Computed values

Tb4N2Se3 (space group C2/m) by r2SCAN → elastic constant (C11) 130 GPa, elastic constant (C12) 59.3 GPa, elastic constant (C13) 42.4 GPa, elastic constant (C22) 158 GPa, elastic constant (C23) 39.6 GPa, elastic constant (C33) 126 GPa
BiSc6Se5 (space group C2/m) by r2SCAN → elastic constant (C46) 25.6 GPa
ReCO4N3H6 (space group P-1) by r²SCAN+rVV10 → elastic constant (C44) 9.0 GPa, elastic constant (C55) 13.4 GPa, elastic constant (C66) 15.1 GPa, elastic constant (C14) 2.2 GPa, elastic constant (C15) -0.5 GPa, elastic constant (C16) 4.9 GPa
BaAgAu2Sn (space group I-4m2) by r2SCAN → elastic constant (C11) 78.8 GPa, elastic constant (C12) 57.2 GPa, elastic constant (C13) 62.9 GPa, elastic constant (C33) 88.7 GPa, elastic constant (C44) 21.9 GPa, elastic constant (C66) 10.5 GPa
Hf3SiC (space group Cmcm) by r2SCAN → elastic constant (C11) 263 GPa, elastic constant (C12) 135 GPa, elastic constant (C13) 116 GPa, elastic constant (C22) 243 GPa, elastic constant (C23) 99.9 GPa, elastic constant (C33) 347 GPa
C10H24AlN3 (space group P-1) by r²SCAN+rVV10 → elastic constant (C44) 5.3 GPa, elastic constant (C55) 6.3 GPa, elastic constant (C66) 6.4 GPa, elastic constant (C14) 1.1 GPa, elastic constant (C15) -0.8 GPa, elastic constant (C16) 3.2 GPa
Ti3Nb2B6 (space group Cmmm) by r2SCAN → elastic constant (C44) 216 GPa, elastic constant (C55) 251 GPa, elastic constant (C66) 215 GPa
CaIrZn4 (space group Pmma) by r2SCAN → elastic constant (C11) 91.5 GPa, elastic constant (C12) 52.5 GPa, elastic constant (C13) 57.6 GPa, elastic constant (C22) 112 GPa, elastic constant (C23) 44.0 GPa, elastic constant (C33) 105 GPa
HfZrRh2Bi2 (space group Pm) by r2SCAN → elastic constant (C44) 56.0 GPa, elastic constant (C55) 56.0 GPa, elastic constant (C66) 58.3 GPa, elastic constant (C15) 0.0 GPa, elastic constant (C25) 0.0 GPa, elastic constant (C35) 0.0 GPa
Mn2Ni3P (space group R-3m) by r2SCAN → elastic constant (C11) 285 GPa, elastic constant (C12) 90.1 GPa, elastic constant (C13) 102 GPa, elastic constant (C33) 381 GPa, elastic constant (C44) 100 GPa, elastic constant (C14) 8.7 GPa
PrCoGe2 (space group Cmcm) by r2SCAN → elastic constant (C11) 161 GPa, elastic constant (C12) 56.8 GPa, elastic constant (C13) 57.3 GPa, elastic constant (C22) 142 GPa, elastic constant (C23) 80.2 GPa, elastic constant (C33) 180 GPa
Ba2BiAlS5 (space group Cmc2_1) by r²SCAN+rVV10 → elastic constant (C11) 96.6 GPa, elastic constant (C12) 30.2 GPa, elastic constant (C13) 37.0 GPa, elastic constant (C22) 66.7 GPa, elastic constant (C23) 36.1 GPa, elastic constant (C33) 62.1 GPa
Cu3Zn2 (space group Fdd2) by r2SCAN → elastic constant (C11) 240 GPa, elastic constant (C12) 76.6 GPa, elastic constant (C13) 101 GPa, elastic constant (C22) 252 GPa, elastic constant (C23) 90.6 GPa, elastic constant (C33) 219 GPa
Al2O3 (space group C2/c) by r2SCAN → elastic constant (C11) 336 GPa, elastic constant (C12) 161 GPa, elastic constant (C13) 163 GPa, elastic constant (C22) 332 GPa, elastic constant (C23) 168 GPa, elastic constant (C33) 301 GPa
Cu2MnAlSe4 (space group I-4) by r2SCAN → elastic constant (C16) 0.5 GPa
Hf2ON2 (space group P1) by r2SCAN → elastic constant (C44) 109 GPa, elastic constant (C55) 104 GPa, elastic constant (C66) 104 GPa, elastic constant (C14) -1.3 GPa, elastic constant (C15) 0.3 GPa, elastic constant (C16) -1.3 GPa